Computed values

low quartz (SiO₂), interstitial F next to interstitial F, charge -1, spin 1/2, about C1 symmetry, nucleus: F with 1 Si at 1.66 Å, part of the defect, 3.49 Å from the atom with the most spin
functional: r²SCAN on HSE06 geometries
remark: this charge is never the stable one; HSE06, which gave the structure, may spread the hole too far
integrated spin magnetization in the atom's Voronoi volume: 0.017 electrons

amorphous HfO₂ surface at a coverage of 6.7 OH per nm², surface Hf atom (bonded to 6 O, and to C of the adsorbate; 1.4 Å below the adsorbate-free surface's top heavy atom) beside intact adsorbed AlMe3, coverage 0.84 per nm²
functional: r²SCAN ΔSCF on r²SCAN+rVV10 geometries
remark: its lab check passed, but had no case like this; one small patch, and a learned potential made the glass; a bond of the surface opens; less sure for a transition metal in a compound
Hf 4f7/2 binding energy shift relative to the substrate peak: 0.87 eV
initial-state contribution to the Hf 4f7/2 core-level shift relative to the substrate peak: 0.67 eV
Hf 4f7/2 final-state shift vs. the substrate line: 0.20 eV

Si₄O₅N₂ in the amorphous state, one CO2 molecule, at one cell's bottleneck, in a ring of 6 Si, 3 N and 3 O atoms, centred 1.77 Å from the nearest atom of the undisturbed glass, closest contact C to O 2.40 Å
functional: transition-state theory on r²SCAN+rVV10
remark: not checked against measurements; a learned potential made the glass; for the intact gas, which may also react with the glass; uncertain by an order of magnitude or more; a real film may be far more permeable
log₁₀[P/(mol m⁻¹ s⁻¹ Pa⁻¹)] (that cell, dilute gas, 25 °C): -38.6
log₁₀[P/(mol m⁻¹ s⁻¹ Pa⁻¹)] (that cell, dilute gas, 200 °C): -30.3
log₁₀[P/(mol m⁻¹ s⁻¹ Pa⁻¹)] (that cell, dilute gas, 400 °C): -26.0
log₁₀[P/(mol m⁻¹ s⁻¹ Pa⁻¹)] (that cell, dilute gas, 900 °C): -21.6

Ge(SiH₃)₂(OH)-H + HF (Ge-H cleavage in water, SiGe cluster model), 3 further explicit waters, etchant at 1 mol/L, associative path
functional: ωB97M-V/SMD//B3LYP-D4
remark: this method missed its lab check
electronic energy of the pre-reaction complex with respect to the separated reactants: -33.0 kJ/mol
relative electronic energy of TS1 (Ge–F formation and 4 H transfers, separated reactants taken as zero): 9.3 kJ/mol
electronic energy of the intermediate adduct with respect to the isolated reactants: -50.1 kJ/mol
electronic energy of the second transition state relative to the separated reactants (Ge-H breaks and 4 H transfers): 80.2 kJ/mol
ΔE_elec of the product complex vs. separated reactants: -39.1 kJ/mol

cubic InAs [F4̄3m], coherent twin boundary on (111), a rotation twin, under 3% tensile strain along the plane's normal, counting the work against that constant stress
functional: PBEsol on r²SCAN geometries
electron potential-energy step across the fault, towards the cation face: 0.005 eV

amorphous In-Zn oxide (In:Zn = 1:5), O atom (bonded to 1 In and 3 Zn at 1.96 to 2.13 Å) (the lower in coupling of 2 such), defect-free, quenched sample 2
functional: LAK on r²SCAN geometries
remark: such values missed their lab check; a learned potential made the glass
C_Q (e²qQ/h) of ¹⁷O: -2.46 MHz

gas-phase dissociative ionization e⁻ + Cu(NHMe) → Cu + NHMe⁺ (rearranged) + 2 e⁻
functional: ωB97M-V//ωB97X-D3(BJ)
remark: not checked against measurements
0 K thermochemical threshold energy: 8.10 eV

the reactant complex of the gas-phase protolysis MoOF4 + HCOOH → MoO(HCOO)F3 + HF, singlet
functional: ωB97X-D3(BJ)
molar entropy at 298 K and 1 bar referenced to the isolated reactants: -158.1 J/(mol K)
overall charge on the first reactant's atoms by Hirshfeld (stockholder) partitioning: -0.12 e

beta-Si₃N₄ [P6₃/m], Sn on the Si site, net spin 1 μB at charge -1 and 0 μB at charge -2
functional: r2SCAN
remark: one charge is never the lowest (negative U); it has rearranged away from the named sites; this method missed its lab check
double acceptor level (-/2-) above Ev: 2.63 eV
double acceptor level (-/2-) below Ec: 2.36 eV

one Rh atom on free-standing pristine graphene, at 4% biaxial tension, at the transition state for passing through
functional: r²SCAN+rVV10
normal distance to the central plane of the 2D layer: 0.14 angstrom
atoms-in-molecules (AIM) charge on Rh: 0.60 e
Hirshfeld magnetic moment of Rh: 0.38 μB
total magnetic moment: 1 μB
shortest Rh-C distance: 1.92 angstrom
energy penalty for distorting the sheet: 12.12 eV

adsorbed CH₃CCH on the Si-terminated (011) surface of MnP-type RhSi (axis convention b < a < c)
functional: rev-vdW-DF2
remark: this method missed its lab check
adsorbate binding energy (negative = attractive): -2.09 eV
ΔEf [CH₄(g)/H₂(g) reference]: 2.75 eV

an isolated pair of neutral Mg and Pd atoms, lowest electronic state found
functional: scalar-relativistic r²SCAN
ε_HOMO(R = 1.1 Å): -3.59 eV
ε_HOMO(R = 1.2 Å): -4.03 eV
ε_HOMO(R = 1.3 Å): -4.25 eV
ε_HOMO(R = 1.4 Å): -4.67 eV
ε_HOMO(R = 1.5 Å): -5.00 eV
ε_HOMO(R = 1.6 Å): -5.20 eV